First-principles data

| crystal | space group | case | functional | remark | result |
|---|---|---|---|---|---|
| Pr2O2Te (praseodymium oxytelluride) | #139 | (1 0 0) surface, 7.9 Å film | PBEsol | - | E_surf 1.0 J/m2 |
| Bi2SbAs5Te6 | Pm | - | MACE-MPA-0 (machine-learned potential) | - | heat of formation 0.0 eV atom⁻¹ |
| L12 Pt3Ag | - | - | PBEsol | - | electronic density of states near the Fermi level (within about 0.4 eV) 0.878 states/eV per atom |
| Zr5Te6 | P-3m1 | Sb substituting for Zr (site 1 of 4), 1 in 15 | SOGGA11 | - | electronic density of states near the Fermi level (within about 0.4 eV) 0.672 states/eV per atom |
| zirconium tantalum molybdenum carbide (Zr2Ta2MoC5) | #8 | substitutional Sn on the Ta site (site 1 of 2), 1 in 6 | LDA | - | electronic density of states near the Fermi level (within about 0.4 eV) 0.334 states/eV per atom |
| Heusler FeCo2Ge | - | - | mBEEF | - | electronic density of states near the Fermi level (within about 0.4 eV) 0.314 states/eV per atom; largest local spin magnetic moment μ_spin 3.087 Bohr magnetons |
| Pt2Au | - | (0001) film, about 14 Å thick ({111} on the underlying cubic axes), with Ni for the outermost Pt | PBEsol | - | average nearest-neighbor distance 2.673 Å; vertical height h between the lowest and highest atoms 11.13 Å; distance from a substituted site to the nearest host atom in the film 2.617 Å |
| V-Mo-Ru compound V2MoRu3 | #123 | - | HISS | - | electronic density of states near the Fermi level (within about 0.2 eV) 0.714 states/eV per atom |
| kesterite CZTS | - | substitutional P on the Zn site, 1 in 4 | HSE06 | - | ΔE_sub 4.2 eV |
| ScBiSe3 | P21/m | - | r2SCAN | - | smallest interatomic separation 2.686 Å |
| silver lead manganese chloride (Ag2PbMnCl6) | #148 | - | PBEsol | - | net spin moment 0.5 μB per atom |
| Sc2RuNi | Fm-3m | (110) surface, 4.4 Å film | r2SCAN | - | E_surf 1.7 J/m2 |
| PtTe | P42/mmc | (101) surface, 13.6 Å film | r2SCAN | - | electron affinity χ 4.8 eV |
| Pt-Pd-Sn compound PtPd8Sn2 | - | (001) thin film, about 12 Å thick (on the ordered crystal's own axes), with Au for the outermost Pd | AM05 | doubtful | electronic density of states near the Fermi level (within about 0.2 eV) 0.571 states/eV per atom |
| iron nickel zinc nitride (Fe2NiZnN) | #123 | - | LDA | doubtful: it includes the strain energy of another functional's geometry | heat of formation -0.3 eV atom⁻¹ |
| (0 1 0)-oriented Sr6N2OF3 surface | #12 | 11.1 Å film | AM05 | - | E_surf 0.9 J/m2 |